We ran r²SCAN on ordered In0.6Al0.4As0.2Sb0.8 (11-20) (R3m, #160) (6.7 Å thick film) and found that its EA is 4.64 eV. We ran optB88-vdW on CuPt-type GaAs0.5Sb0.5 (11-20) (6.4 Å thick film) and found that its EA is 4.63 eV. We ran rev-vdW-DF2 on a freestanding sheet of ordered Sn0.5Ge0.5Bi2Te4 (C2/m, #12) (1L nanosheet) and found that its EA is 4.45 eV. We ran GGA-PBE on a sheet of WSSe (P-3m1) (3 layers) (remark: doubtful) and found that its EA is 3.47 eV.